Simulation summary

Zr2Ta2C3Si (R3m) was studied in LDA, where its ΔE_f equals -0.7 eV per atom.
ordered Co2Si0.5Ge0.5 (P-6m2) was studied in RPBE, where its ΔE_f equals -0.2 eV per atom.